Calculated properties

We ran hybrid DFT (HSE06) on K4Li3AgSe4 (potassium lithium silver selenide) (I-42m) (remark: doubtful: it includes the strain energy of another functional's geometry) and found that its formation energy referenced to the P4/nmm phases of KAgSe and KLiSe is -2.369 meV per atom.